DFT results

Crystal & Space group & Case & Method & Remark & Computed electronic band gap [eV] \\
\hline
LaRhGe2 & Cmcm & - & PBEsol & - & 0.00 \\
ScCuO$_{2}$ & - & thin film exposing the (11$\bar{2}$0) face, ~10 Å thick, outermost Sc replaced by Al & PBEsol & - & 2.19 \\
orthorhombic ordered Sc$_{2}$LiAl$_{0.5}$Ga$_{1.5}$ & #38 & - & GAM & doubtful: it relaxed to a cell whose proportions differ from the given one's by over 8% & 0.00 \\
orthorhombic CuAgGa$_{4}$As$_{2}$Te$_{4}$ & #21 & - & rVV10 & - & 0.00 \\
orthorhombic Zr$_{3}$GeO (100) & #63 & film 5.3 angstroms in thickness & HSE06 & - & 0.00 \\
HgSnBi$_{2}$ & - & thin film exposing the (11$\bar{2}$0) face, film thickness ~9 Å, {110}-oriented with respect to the parent cubic axes, Zn in place of the outermost Hg & PBEsol & - & 0.00 \\
monoclinic ordered Al$_{0.5}$Ga$_{0.5}$SnTe & #10 & - & HSE06+D3(BJ) & doubtful & 0.21 \\
tetragonal SrIn$_{8}$ (100) & #139 & film 4.9 angstroms in thickness & r2SCAN & - & 0.00 \\
CaCuAs & P-6m2 & - & HSE06 & - & 0.00 \\
monoclinic Zr$_{3}$Ru$_{2}$Si$_{4}$ (010) & #12 & film 8.0 angstroms in thickness & HSE12 & - & 0.00 \\
Y2PtIn & - & (110) film, about 10 Å thick (on the ordered crystal's own axes), with Al for the outermost In & HSE06 & - & 0.00 \\
VP4 & C2/m & (001) surface, 19.5 Å film & optB86b-vdW & - & 0.00 \\